(001)-oriented ZrCuSi surface in No. 62, 7.2 Å film / r2SCAN+SOC / workfunction 3.35 eV
(11-20)-oriented PdGaO2 surface in No. 166, 7.3 Å film / PBEsol / near-Fermi-level density of states (DOS, window half-width ≈ 0.2 eV) 0.167 states/eV per atom